First-principles data

We ran r2SCAN on a pair made of a F dopant on an O site and a Zr dopant on a La site in A-La2O3 (charge +2, on the O site with 6 La at 2.73 Å) (remark: such values missed their lab check, which had only other elements) and found that its initial-state La 3d binding-energy shift from the perfect crystal (one atom 4.9 Å from the defect's centre) is 0.37 eV.